DFT results

## perovskite BaZrO3 with 2 In for Zr and 1 O vacancy in 8 formula units, lowest arrangement found, stress-free, space group Pmm2, pseudocubic axes a ≤ b ≤ c
DFT-LDA results
remark: not checked against measurements; includes local shifts around the defects
mean polar off-centring of zirconium along the a axis: 0.023 Å
site-averaged Zr polar displacement δb: 0.000 Å
average polar displacement of Zr along c: 0.000 Å